C6H14N4O6 in P21/c, +3% biaxial strain in the (100) plane / r2SCAN+D4 / calculated bandgap 3.5 eV
Ga5AlP2As4 in Pmm2 / GW (G0W0@PBE) / calculated bandgap 1.9 eV